Computed values

DFT-PBEsol gives Al<sub>3</sub>Hg<sub>3</sub>S<sub>3</sub>IBr<sub>2</sub> (space group P31m) an orientationally averaged effective hole mass (harmonic average) of 0.180 m_0, an arithmetic mean of the Voigt and Reuss shear moduli of 6.91 GPa, a modulus of elasticity (Hill average) of 18.10 GPa, a highest Γ-point phonon frequency of the simulation cell of 486.6 cm^-1 and a Poisson's ratio from the Hill-averaged bulk and shear moduli of 0.310.